DFT results

With PBEsol, we obtain for Sc2AlN3 (Immm) ([001]–[100] shear strain: +6.75%) (remark: doubtful) a lowest optical phonon frequency at Γ (imaginary shown as negative) of 102.5 1/cm.

With PET-OMat-S (machine-learned potential), we obtain for La2ScYO6 (P4/mmm) a lowest optical phonon frequency at Γ (imaginary shown as negative) of -253.9 1/cm.

Calculations on PbSnSSe (Pmm2) with PBEsol yield a lowest optical phonon frequency at Γ (imaginary shown as negative) of 34.31 1/cm.

Calculations on KNa2CuO2 (I4mm) with PBEsol yield a lowest optical phonon frequency at Γ (imaginary shown as negative) of 92.74 1/cm, a relative permittivity εr (electronic contribution, averaged over directions) of 3.378 and a directionally averaged long-wavelength refractive index of 1.838.

With PBE, we obtain for InGaPAs (R3m) a lowest optical phonon frequency at Γ (imaginary shown as negative) of 55.82 1/cm.

Calculations on WMoS2Se2 (P-6m2) (+3% equibiaxial strain in (0001)) with PBE+D3(BJ) yield a lowest optical phonon frequency at Γ (imaginary shown as negative) of 30.39 1/cm.

With rigid-ion Morse (force field), we obtain for MgZnGeO4 (I212121) a lowest optical phonon frequency at Γ (imaginary shown as negative) of 105.9 1/cm.

With PBE, we obtain for SiGe (P-6m2) (under uniaxial strain of +1.6% in the [11-20] direction) a lowest optical phonon frequency at Γ (imaginary shown as negative) of 51.96 1/cm.